Calculated properties

Q: What does DFT (r2SCAN) give for the (10-10) surface of LaZrPd2Sb2 [P-3m1] (7.9 Å film)?
A: The work function Φ is 4.31 eV.

Q: What does hybrid DFT (HSE06) give for Zr substituting for V in VPd3 [Pm-3m] (1 in 8) (remark: not the ground state; doubtful: it includes the strain energy of another functional's geometry)?
A: The substitution energy E_sub is -3.10 eV.

Task: estimate the DFT (r2SCAN) result for Sb substituting for Se in MgCd5S5Se [P3m1] (1 in 4) (remark: doubtful: the moment doesn't fit the electron count, so bands are partly filled on this k-mesh).
Answer: net spin magnetisation per cell 0.778 μB and maximum local spin moment 0.255 μB

Q: What does hybrid DFT (HSE06) give for Pt on the Pd site (Pt_Pd) (site 4 of 4) in tetragonal Sc2Pd9Te [P4/mmm] (doped with 11.1% platinum)?
A: The density of states N(E) averaged over approximately E_F ± 0.4 eV is 0.369 states/eV per atom.

Task: estimate the hybrid DFT (HSE06) result for Te on the Ge site (Te_Ge) in cubic antiperovskite Ca3GeO (1 out of 8) (remark: doubtful: differences from other cells or methods may come from unequal k-meshes, smearings or other settings).
Answer: substitution energy E_sub 0.19 eV

Q: What does optPBE-vdW give for a (100)-oriented surface of tetragonal AcOCl [P4/nmm] (film 4.2 angstroms in thickness) (remark: doubtful: it includes the strain energy of another functional's geometry)?
A: The γ_surf is 0.67 J/m2.

Task: estimate the BEEF-vdW result for a (110)-oriented surface of tetragonal Mg4GaSn5 [P4/mmm] (film 9.4 angstroms in thickness).
Answer: work function Φ 4.11 eV

Q: What does hybrid DFT (HSE06) give for the (100) surface of Ir2Si [Pnma] (7.9 Å film)?
A: The theoretical E_g is 0.00 eV.

Q: What does DFT (r2SCAN) give for the (010) surface of CaLaAgSe3 [P21/m] (8.3 Å film)?
A: The γ_surf is 0.55 J/m2.

Q: What does hybrid DFT (HSE06) give for Sb on the Te site (Sb_Te) (next to 4 Cd) in trigonal MgCd5S4Te2 [P3m1] (1 out of 8)?
A: The theoretical energy of the lowest unoccupied state relative to the highest occupied state is 0.000 eV.

Task: estimate the PET-OMAD-S (machine-learned potential) result for a (110)-oriented surface of tetragonal Y3Au2Zn [P4/mmm] (film 10.1 angstroms in thickness).
Answer: γ_surf 0.98 J/m2

Task: estimate the DFT (LDA) result for A15 Mo3Ir.
Answer: density of states N(E) averaged over approximately E_F ± 0.4 eV 1.113 states/eV per atom

Task: estimate the HISS result for a (111)-oriented surface of cubic Sc2CrH6 [Fm-3m] (film 7.5 angstroms in thickness).
Answer: ionisation energy 3.64 eV

Q: What does PET-MAD-S 1.6 (machine-learned potential) give for a neutral Mo vacancy (V_Mo) (site 1 of 2) in orthorhombic Ta4WMo3 [Pmmm] (32-atom supercell, elemental reference states)?
A: The ΔE_f is 2.84 eV.

Task: estimate the DFT (PBEsol) result for a (010)-oriented surface of orthorhombic Nb3V5 [Cmmm] (film 11.1 angstroms in thickness).
Answer: γ_surf 2.50 J/m2

Task: estimate the SevenNet-l3i5+D3(BJ) (machine-learned potential) result for a (110)-oriented surface of cubic HoOH [F-43m] (film 5.5 angstroms in thickness).
Answer: γ_surf 1.22 J/m2